DFT results

Compound	System	Method	Remark	Nearest Rh neighbor distance of the N solute [Å]	Bader charge on the N solute atom [e]	N solute Voronoi volume [Å3]
N at the coincidence interface of Rh(111) with N-terminated WC-type TaN(0001)	most stable site, one solute atom per 1.00 nm², matched at 16:13 surface cells, rotated by 13.9°, TaN strained by 1.5% and 1.5%	r2SCAN	an idealized interface, with no sites tried inside the TaN	1.95	-0.86	10.5